Simulation summary

compound	method	remark	activation barrier from the adsorbed reactant [eV]
decomposition of surface-bound CH2CHCH(CH2)O to surface-bound CH2CHCHCH2 and oxygen adatom on Ir(111)	r2SCAN+rVV10//rev-vdW-DF2	the same calculation in rev-vdW-DF2 missed its lab check	1.03
Ti(NH3)Cl2(a) → Ti(NH3)Cl(a) + Cl(a) on TiN(100)-N/Ti	r2SCAN+rVV10//rev-vdW-DF2	the same calculation in rev-vdW-DF2 missed its lab check; the top lies below the separated reactants or products	1.07